We ran r2SCAN meta-GGA on ScGa(BO3)2 (R-3) and found that its electron density of states mass is 7.4 m_e, its effective density of conduction states at 300 K is 5e+20 per cm³, its distance to the next conduction band is 0.03 eV, its hole mass is 2.4 m_e, its hole density of states mass is 7.0 m_e and its effective density of valence states at 300 K is 4.6e+20 per cm³. When Mn4SnH2Si4B2O18 (P-1) is calculated with r2SCAN+U, the electron density of states mass is 0.42 m_e, the effective density of conduction states at 300 K is 6.8e+18 per cm³, the distance to the next conduction band of its spin is 1.56 eV, the distance to the conduction bottom of the other spin is 0.02 eV, the hole mass is 9.6 m_e and the hole density of states mass is 6.3 m_e. When C12H12N2O2S (P-1) is calculated with r2SCAN+rVV10, the electron density of states mass is 4.1 m_e, the effective density of conduction states at 300 K is 2.1e+20 per cm³, the distance to the next conduction band is 0.37 eV, the hole mass is 6.5 m_e, the hole density of states mass is 5.4 m_e and the effective density of valence states at 300 K is 3.2e+20 per cm³. We ran r2SCAN+rVV10 on K2ThBr2Cl4 (I4/mmm) and found that its electron density of states mass is 5.4 m_e, its effective density of conduction states at 300 K is 3.1e+20 per cm³, its distance to the next conduction band is 0.22 eV, its hole mass is 2.3 m_e, its hole density of states mass is 5.9 m_e and its effective density of valence states at 300 K is 3.6e+20 per cm³. We ran r2SCAN+rVV10 on RaAg2SnS4 (I222) and found that its electron density of states mass is 0.31 m_e, its effective density of conduction states at 300 K is 4.3e+18 per cm³, its distance to the next conduction band is 1.65 eV, its hole mass is 0.50 m_e, its hole density of states mass is 0.50 m_e and its effective density of valence states at 300 K is 8.9e+18 per cm³. We ran r2SCAN meta-GGA on Ba3(BO3)2 (C2/m) and found that its electron density of states mass is 0.68 m_e, its effective density of conduction states at 300 K is 1.4e+19 per cm³, its distance to the next conduction band is 1.41 eV, its hole mass is 2.5 m_e, its hole density of states mass is 3.1 m_e and its effective density of valence states at 300 K is 1.3e+20 per cm³. We ran r2SCAN+rVV10 on BaCaAsCl (R3m) and found that its electron density of states mass is 1.2 m_e, its effective density of conduction states at 300 K is 3.1e+19 per cm³, its distance to the next conduction band is 2.06 eV, its hole mass is 2.8 m_e, its hole density of states mass is 4.5 m_e and its effective density of valence states at 300 K is 2.4e+20 per cm³. When LiPuBr5 (C2/c) is calculated with r2SCAN+rVV10, the electron density of states mass is 5.8 m_e, the effective density of conduction states at 300 K is 3.5e+20 per cm³, the distance to the next conduction band of its spin is 0.00 eV, the distance to the conduction bottom of the other spin is 1.27 eV, the hole mass is 4.0 m_e and the hole density of states mass is 4.6 m_e. When Cs2NaAlP2 (Ibam) is calculated with r2SCAN+rVV10, the electron density of states mass is 0.66 m_e, the effective density of conduction states at 300 K is 1.4e+19 per cm³, the distance to the next conduction band is 0.52 eV, the hole mass is 2.2 m_e, the hole density of states mass is 3.7 m_e and the effective density of valence states at 300 K is 1.8e+20 per cm³. We ran r2SCAN+rVV10 on C16H4F10N4 (P-1) and found that its electron density of states mass is 4.6 m_e, its effective density of conduction states at 300 K is 2.5e+20 per cm³, its distance to the next conduction band is 1.18 eV, its hole mass is 2.8 m_e, its hole density of states mass is 9.3 m_e and its effective density of valence states at 300 K is 7.1e+20 per cm³. We ran r2SCAN+rVV10 on PtS6Cl2 (P-1) and found that its electron density of states mass is 3.7 m_e, its effective density of conduction states at 300 K is 1.8e+20 per cm³, its distance to the next conduction band is 0.32 eV, its hole mass is 1.3 m_e, its hole density of states mass is 1.3 m_e and its effective density of valence states at 300 K is 3.9e+19 per cm³. When AgFe2S3 (P21/c) is calculated with r2SCAN meta-GGA, the electron density of states mass is 3.9 m_e, the effective density of conduction states at 300 K is 1.9e+20 per cm³, the distance to the next conduction band of its spin is 0.00 eV, the hole mass is 3.0 m_e, the hole density of states mass is 2.7 m_e and the effective density of valence states at 300 K is 1.1e+20 per cm³. We ran r2SCAN+rVV10 on C18H14N2O2 (P-1) and found that its electron density of states mass is 6.8 m_e, its effective density of conduction states at 300 K is 4.4e+20 per cm³, its distance to the next conduction band is 0.00 eV, its hole mass is 10 m_e, its hole density of states mass is 6.5 m_e and its effective density of valence states at 300 K is 4.2e+20 per cm³. We ran r2SCAN meta-GGA on ordered In0.75Al1.25O3 (Ia-3d) and found that its electron density of states mass is 0.31 m_e, its effective density of conduction states at 300 K is 4.3e+18 per cm³, its distance to the next conduction band is 1.91 eV, its hole mass is 14 m_e, its hole density of states mass is 21 m_e and its effective density of valence states at 300 K is 2.4e+21 per cm³. We ran r2SCAN+rVV10 on C8H10O8 (P21/c) and found that its electron density of states mass is 6.6 m_e, its effective density of conduction states at 300 K is 4.3e+20 per cm³, its distance to the next conduction band is 0.00 eV, its hole mass is 12 m_e, its hole density of states mass is 17 m_e and its effective density of valence states at 300 K is 1.7e+21 per cm³. We ran r2SCAN meta-GGA on RbOsO4 (I41/a) and found that its electron density of states mass is 6.2 m_e, its effective density of conduction states at 300 K is 3.9e+20 per cm³, its distance to the next conduction band of its spin is 0.26 eV, its hole mass is 18 m_e, its hole density of states mass is 24 m_e and its effective density of valence states at 300 K is 2.9e+21 per cm³. We ran r2SCAN meta-GGA on BaGa2TeO6 (C2/c) and found that its electron density of states mass is 5.6 m_e, its effective density of conduction states at 300 K is 3.3e+20 per cm³, its distance to the next conduction band is 0.19 eV, its hole mass is 4.9 m_e, its hole density of states mass is 8.3 m_e and its effective density of valence states at 300 K is 6e+20 per cm³. When AgPdAsO6 (P-31c) is calculated with r2SCAN meta-GGA, the electron density of states mass is 6.8 m_e, the effective density of conduction states at 300 K is 4.4e+20 per cm³, the distance to the next conduction band of its spin is 0.00 eV, the hole mass is 2.2 m_e, the hole density of states mass is 5.3 m_e and the effective density of valence states at 300 K is 3.1e+20 per cm³. We ran r2SCAN+rVV10 on PaSeSBr (P3m1) and found that its electron density of states mass is 23 m_e, its effective density of conduction states at 300 K is 2.8e+21 per cm³, its distance to the next conduction band is 0.00 eV, its hole mass is 1.7 m_e, its hole density of states mass is 5.1 m_e and its effective density of valence states at 300 K is 2.9e+20 per cm³. We ran r2SCAN meta-GGA on Bi2Ti2O7 (C2/m) and found that its electron density of states mass is 1.3 m_e, its effective density of conduction states at 300 K is 3.8e+19 per cm³, its distance to the next conduction band is 0.29 eV, its hole mass is 1.8 m_e, its hole density of states mass is 2.8 m_e and its effective density of valence states at 300 K is 1.2e+20 per cm³. We ran r2SCAN+rVV10 on C28H30O2S2 (P-1) and found that its electron density of states mass is 2.4 m_e, its effective density of conduction states at 300 K is 9.2e+19 per cm³, its distance to the next conduction band is 1.20 eV, its hole mass is 2.4 m_e, its hole density of states mass is 2.8 m_e and its effective density of valence states at 300 K is 1.1e+20 per cm³. When RbSb2S4 (P-1) is calculated with r2SCAN+rVV10, the electron density of states mass is 0.94 m_e, the effective density of conduction states at 300 K is 2.3e+19 per cm³, the distance to the next conduction band is 0.38 eV, the hole mass is 1.2 m_e, the hole density of states mass is 1.5 m_e and the effective density of valence states at 300 K is 4.5e+19 per cm³. We ran r2SCAN+rVV10 on C10H10Cl4OTi2 (P21/c) and found that its electron density of states mass is 12 m_e, its effective density of conduction states at 300 K is 1.1e+21 per cm³, its distance to the next conduction band is 0.00 eV, its hole mass is 3.1 m_e, its hole density of states mass is 8.6 m_e and its effective density of valence states at 300 K is 6.4e+20 per cm³. We ran r2SCAN+rVV10 on Na3AcSb2Se6 (C2/m) and found that its electron density of states mass is 1.2 m_e, its effective density of conduction states at 300 K is 3.2e+19 per cm³, its distance to the next conduction band is 0.39 eV, its hole mass is 0.75 m_e, its hole density of states mass is 2.6 m_e and its effective density of valence states at 300 K is 1e+20 per cm³.